{"formula": "AgGaSnSe4", "sg": "I-4", "xc": "r2SCAN+rVV10", "high-frequency edge of the phonon DOS [cm^-1]": 261, "highest Γ-point LO phonon wavenumber [cm^-1]": 261, "average phonon frequency [cm^-1]": 139, "equivalent Debye temperature for the first phonon frequency moment [K]": 267, "largest phonon band gap [cm^-1]": 13, "zero-point energy [meV per atom]": 25.9}
{"formula": "Ca3Ir(CN)3", "sg": "P63/m", "xc": "DFT-r2SCAN", "high-frequency edge of the phonon DOS [cm^-1]": 1817, "average phonon frequency [cm^-1]": 442, "equivalent Debye temperature for the first phonon frequency moment [K]": 848, "largest phonon band gap [cm^-1]": 1092, "zero-point energy [meV per atom]": 82.2, "constant-volume specific heat capacity at 298 K [J/g·K]": 0.471}
{"formula": "Cu(SCN)2", "sg": "P-1", "xc": "r2SCAN+rVV10", "high-frequency edge of the phonon DOS [cm^-1]": 2190, "highest Γ-point LO phonon wavenumber [cm^-1]": 2183, "average phonon frequency [cm^-1]": 476, "equivalent Debye temperature for the first phonon frequency moment [K]": 913, "largest phonon band gap [cm^-1]": 1299, "zero-point energy [meV per atom]": 88.5}
{"formula": "NaGe2N3", "sg": "Cmc21", "xc": "DFT-r2SCAN", "high-frequency edge of the phonon DOS [cm^-1]": 996, "highest Γ-point LO phonon wavenumber [cm^-1]": 996, "average phonon frequency [cm^-1]": 418, "equivalent Debye temperature for the first phonon frequency moment [K]": 802, "largest phonon band gap [cm^-1]": 120, "zero-point energy [meV per atom]": 77.7}